First-principles data

At the DFT-r2SCAN level, the point defect Bi<sub>Mo</sub> in A15 Mo<sub>3</sub>Ge (1 out of 24) shows a lattice constant a of 4.977 Å, a mean distance from the doped site to its 14 nearest neighbours of 2.970 Å and a change in volume per atom of 2.582 %.
According to DFT-r2SCAN, Ca<sub>5</sub>InGa<sub>2</sub> (space group I4/mcm) has a lattice constant a of 8.060 Å and a lattice constant c of 14.98 Å.
At the r2SCAN+rVV10 level, MoTlOI<sub>4</sub> (space group C2) (remark: not the ground state) shows a lattice constant a of 14.28 Å, a lattice constant b of 4.014 Å, a lattice constant c of 8.187 Å, a density of 6.109 g/cm³, a mean distance to the nearest neighbour of 2.555 Å and a β of the conventional cell of 107.3 °.
At the DFT-r2SCAN level, the point defect Ga<sub>Zn</sub> in Cs<sub>2</sub>ZnP<sub>2</sub>Se<sub>6</sub> (space group P-1) (1 out of 4) shows a lattice constant a of 7.817 Å, a lattice constant b of 7.833 Å, a lattice constant c of 12.86 Å, a mean distance from the doped site to its 4 nearest neighbours of 2.432 Å and a change in volume per atom of 0.397 %.